{"compound": "anatase TiO₂ co-doped with 2 V on Ti and 2 N on O sites per 8 formula units", "system": "lowest-energy configuration found, relaxed to zero stress, space group P21, parent anatase axes with a ≤ b, single domain at 0 K and constant strain", "method": "DFT-LDA", "remark": "the same calculation in r2SCAN+rVV10 missed its lab check; the cell is polar, so this may be a frozen ferroelectric's response", "dielectric constant along b between fields of ±1 MV/cm": 43.0, "field-induced polarization at 1 MV/cm along the b axis, for the stiffer field polarity [μC cm⁻²]": 3.69, "volumetric capacitive energy density at 1 MV cm⁻¹ along b, for the field sign giving the smaller induced polarization [J/cm³]": 1.83, "induced polarisation along the b axis at 1 MV/cm (softer polarity) [μC cm⁻²]": 3.76, "stored energy density at 1 MV/cm along the b axis for the softer field polarity [J/cm³]": 1.88}
{"compound": "MoO(NH₂)Cl* on the Mo/N-terminated β-Mo₂N(001) surface", "method": "RPBE//rev-vdW-DF2", "remark": "the same calculation in rev-vdW-DF2 missed its lab check", "formation energy relative to Mo(s), HCl(g), NH₃(g), H₂O(g) and H₂(g) [eV]": -2.23}
{"compound": "free-standing 2H-MoTe₂ monolayer with an adsorbed Se atom", "method": "dielectric-dependent range-separated hybrid r²SCAN", "remark": "the defect holds the carrier little better than the perfect sheet does; a charge is only barely stable; such values missed their lab check", "transition level ε(1-/0) measured from the VBM [eV]": 1.76, "transition level ε(1-/0) measured down from the CBM [eV]": 0.15, "vacuum-referenced (0/-1) charge transition level [eV]": -3.64}
{"compound": "the gas-phase reaction Ti(OMe)4 + SiH4 → TiH(OMe)3 + SiH3(OMe)", "method": "ωB97M-V//PBE0-D3(BJ)", "remark": "not checked against measurements", "reaction enthalpy at 298 K [kJ/mol]": 55.8, "ΔG_r at 298 K and 1 bar [kJ/mol]": 49, "ΔG_r at 500 K and 1 bar [kJ/mol]": 42, "ΔG_r at 700 K and 1 bar [kJ/mol]": 34}
{"compound": "one Ta atom on free-standing monolayer InSe with one Se vacancy in the upper face", "method": "rev-vdW-DF2 on r²SCAN+rVV10 geometries", "remark": "not checked against measurements; may not be converged; a trap on the path costs more to leave; from below, a trap on the path costs more to leave", "energy barrier for penetration through the sheet from above, measured from the landing site [eV]": 0.36, "energy barrier for penetration through the sheet from below, measured from the landing site [eV]": 0.79}
{"compound": "CsCu₄Se₃", "space_group": "P4/mmm", "system": "r²SCAN geometry", "method": "r²SCAN + Boltzmann transport with a constant relaxation time", "remark": "this method missed its lab check on Hall coefficients for a constant mean free path; so anisotropic that a polycrystal's value can lie far from the mean", "weak-field ordinary Hall coefficient at 295 K with the magnetic field along the a axis [×10⁻¹⁰ m³/C]": 6.70, "low-field ordinary Hall coeff. (295 K, B ∥ c, n-type negative) [×10⁻¹⁰ m³/C]": 4.68, "directional mean of the ordinary Hall coefficient for ω_cτ ≪ 1 at 295 K (R_H < 0 for electrons) [×10⁻¹⁰ m³/C]": 6.03}
{"compound": "corundum (Al₂O₃)", "system": "defect pair of a H interstitial and a substitutional Zr impurity at the Al site (Hᵢ–Zr_Al), charge -2, C3 symmetry, local vibrational mode: the highest of 2, an asymmetric Al-H-Zr stretch", "method": "RPBE at r²SCAN's lattice", "remark": "rough, as the stretch pulls hard on its neighbours", "harmonic vibrational frequency [cm⁻¹]": 2384}
{"compound": "*CH₂CHCH → *CHCHCH + *H on t-MoSi₂(112) (tetragonal phase, Si-terminated)", "method": "rev-vdW-DF2", "C-H bond length in the transition state (breaking bond) [Å]": 1.67, "ν‡ (magnitude of the imaginary frequency, fixed slab) [cm⁻¹]": 839, "transition-state net Bader charge of the adsorbate [e]": -1.69, "ZPE correction to the forward barrier [eV]": -0.16}
{"compound": "amorphous Si3N4", "system": "reaction Si-N + H2S → Si-SH + H-N of one molecule with one Si-N bond, at one 1.82 Å bond picked for a low transition state, with the attacked Si bonded to 4 N, and the leaving N to 3 Si at angles of 90° and 134° to the bond", "method": "r²SCAN+rVV10", "remark": "barely checked against measurements; a learned potential made the glass; other bonds change too; probably about 0.2 eV too low, to judge by coupled cluster on molecules; the highest of 2 saddles", "transition state energy E_TS (referenced to the free gas and pristine glass) [eV]": 3.30}
{"compound": "amorphous oxide of In and Ga in the atomic ratio 1:1", "system": "O atom (bonded to 1 In and 2 Ga; 2.56 Å from the defect) at an O vacancy holding one H (charge -1; as H on metal; the missing O was bonded to 3 In; nearest metals In at 1.6 Å, In at 2.1 Å, Ga at 3.1 Å, In at 3.5 Å and In at 3.6 Å)", "method": "HSE06 on r²SCAN geometries", "remark": "such values missed their lab check; a learned potential made the glass; it may ionize in a larger cell; metals trap two of the electrons, and in HSE06 such forms are almost never as stable as charge +1", "C_Q(¹⁷O) [MHz]": 6.53}
{"compound": "gas-phase reaction POCl3 → PCl3 + O", "method": "r²SCAN-D4//PBE0-D3(BJ)", "remark": "not checked against measurements", "BDE at 298 K [kJ/mol]": 521.8}
{"compound": "amorphous Ga-Zn oxide (Ga:Zn = 1:1)", "system": "O atom (bonded to 1 Ga and 3 Zn; 2.70 Å from the defect) at an O vacancy (charge 0; the missing O was bonded to 2 Ga and 2 Zn; nearest metals Ga at 1.4 Å, Ga at 1.6 Å, Zn at 2.3 Å, Zn at 2.8 Å and Zn at 2.9 Å)", "method": "r2SCAN meta-GGA", "remark": "not checked against measurements; a learned potential made the glass; with the core hole its sign may differ", "initial-state O 1s core-level shift (CLS) from the mean O binding energy in the defect-free film [eV]": 0.95, "initial-state O 1s core-level binding energy shift relative to the same atom in the defect-free structure [eV]": 0.14}
{"compound": "elementary step CHCHCCHCH* + * → CHCHCCH* + CH* on Cu(111)", "method": "harmonic transition-state theory on r²SCAN+rVV10//rev-vdW-DF2", "remark": "the same calculation in rev-vdW-DF2 missed its lab check on barriers", "log10 of the forward rate constant in s⁻¹ at 200 °C": -9.6, "log10 of the forward rate constant in s⁻¹ at 300 °C": -5.6, "log10 of the forward rate constant in s⁻¹ at 400 °C": -2.8, "log10 of the reverse rate coefficient in s⁻¹ per surface site at 300 °C, for unit coverages of the reacting species": 6.1}
{"compound": "monoclinic (P21/c) HfO2 with Gd on 6.25% of the cation sites and compensating vacancies on 1.56% of the O sites", "system": "stress-free, one quasi-random Hf30Gd2O63 cell", "method": "r²SCAN+rVV10", "remark": "not checked against measurements", "bulk modulus K (VRH) [GPa]": 197, "Hill shear modulus, G_H [GPa]": 96}
{"compound": "TiN", "space_group": "Fm-3m", "system": "Clᵢ migration, stable configuration: substitutional Cl on the N sublattice plus the ejected N atom", "method": "r2SCAN meta-GGA", "remark": "not checked against measurements; the small cell strains the interstitial, raising its energy; the small cell strains the saddle, raising its energy", "E_m (3D diffusion, without ZPE) [eV]": 2.76, "zero-point-corrected energy barrier to three-dimensional migration [eV]": 2.75}
{"compound": "wurtzite ZnO", "space_group": "P63mc", "system": "S on O's site next to a vacancy of Zn, charge 0, atom: S with 1 O at 1.76 Å and 2 Zn at 2.36 Å, part of the defect", "method": "r2SCAN meta-GGA", "QTAIM atomic charge of S in the ground state [e]": -0.04}
{"compound": "YMgIn", "space_group": "P-62m", "system": "r²SCAN geometry", "method": "PBEsol + Boltzmann transport with a constant mean free path", "remark": "the same calculation in r2SCAN missed its lab check; the mean Hall coefficient's sign depends on the scattering that is assumed; so anisotropic that a polycrystal's value can lie far from the mean", "weak-field ordinary Hall coefficient at 295 K with the magnetic field along the a axis [×10⁻¹⁰ m³/C]": -42.5, "low-field ordinary Hall coeff. (295 K, B ∥ c, n-type negative) [×10⁻¹⁰ m³/C]": 17.0, "directional mean of the ordinary Hall coefficient for ω_cτ ≪ 1 at 295 K (R_H < 0 for electrons) [×10⁻¹⁰ m³/C]": -22.7}
{"compound": "α-cristobalite SiO2(101) with 4.9 single silanols per nm²", "system": "band of the O-H stretch of OH bonded to Si (one mode per cell) at the reacting site before the step O-SiH3* + H2O → O-SiH2(OH)* + H2 (earlier: SiH3(NiPr2) binds at O-H and loses NiPr2 as HNiPr2), 1.6 nm² cell", "method": "r²SCAN+rVV10", "average length of the stretching bonds [Å]": 0.963, "longitudinal interatomic force constant (Cartesian IFC) of the bond [eV/Å²]": 48.5}
{"compound": "the aqueous cleavage of the Si-O bond of Si(OSi(OH)3)F2-OSi(OH)3 (a cluster model of SiO2) by HF with H3O⁺", "system": "3 further explicit waters, etchant at 1 mol/L, its parts already together, associative path", "method": "ωB97M-V/SMD//B3LYP-D4", "remark": "this method missed its lab check; the change with temperature is unreliable", "maximum Gibbs energy rise from the reactants or any minimum to a later transition state at 80 °C [kJ/mol]": 58.9, "log10 k (Eyring, per bond, k in s⁻¹, 80 °C, 1 M preassociated etchant)": 4.1}
{"compound": "the reaction CH3C* → CH3* + C* on Si-terminated TaSi2(10-12)", "method": "harmonic transition-state theory on r²SCAN+rVV10//rev-vdW-DF2", "remark": "the same calculation in rev-vdW-DF2 missed its lab check on barriers; the surface itself rearranges", "log10 of the forward rate constant in s⁻¹ at 200 °C": -8.7, "log10 of the forward rate constant in s⁻¹ at 300 °C": -4.8, "log10 of the forward rate constant in s⁻¹ at 400 °C": -2.0, "log10 of the reverse rate coefficient in s⁻¹ per surface site at 300 °C, for unit coverages of the reacting species": -0.9}
{"compound": "LiAu₃Sn₄", "space_group": "P6₃mc", "system": "r²SCAN geometry", "method": "HSE06 + Boltzmann transport with a constant relaxation time", "remark": "the same calculation in r2SCAN missed its lab check on Hall coefficients for a constant mean free path; so anisotropic that a polycrystal's value can lie far from the mean", "weak-field ordinary Hall coefficient at 295 K with the magnetic field along the a axis [×10⁻¹⁰ m³/C]": 2.76, "low-field ordinary Hall coeff. (295 K, B ∥ c, n-type negative) [×10⁻¹⁰ m³/C]": 5.70, "directional mean of the ordinary Hall coefficient for ω_cτ ≪ 1 at 295 K (R_H < 0 for electrons) [×10⁻¹⁰ m³/C]": 3.74}
{"compound": "wurtzite GaN containing 8.33 at.% lutetium relative to total cations", "system": "(0001) growth plane, -1% biaxial strain, disorder represented by a single quasi-random Ga₄₄Lu₄N₄₈ supercell", "method": "r²SCAN+rVV10", "effective coordination number of Ga": 4.0, "mean bond distance of Ga to its bonded neighbours [Å]": 1.942, "effective coordination number of Lu": 4.0, "mean bond distance of Lu to its bonded neighbours [Å]": 2.134, "effective coordination number of N": 3.9, "mean bond distance of N to its bonded neighbours [Å]": 1.950}
{"compound": "free pair of neutral helium and copper atoms", "system": "lowest electronic state found, head-on collision, vs. center-of-mass energy", "method": "scalar-relativistic PBE0", "remark": "not checked against measurements", "r_min(E = 1 eV) [Å]": 1.500, "r_min(E = 3 eV) [Å]": 1.217, "r_min(E = 10 eV) [Å]": 0.973, "r_min(E = 30 eV) [Å]": 0.762, "r_min(E = 100 eV) [Å]": 0.535, "r_min(E = 300 eV) [Å]": 0.3639}
{"compound": "clean (010) face of orthorhombic NiSi (Pnma, shortest axis b)", "system": "F atom (bonded to Si of the surface) of reacted CF2 (split into CF (on Ni and Si) and F (on Si)), adsorbed at an areal density of 0.89/nm²", "method": "PBEsol ΔSCF on r²SCAN+rVV10 geometries", "remark": "its lab check passed, but had no case like this; the thin slab distorts; the surface is metastable, as it has a lower form; other products may be lower", "F 1s core-level binding energy relative to E_F (calibrated against one experimental peak) [eV]": 684.98}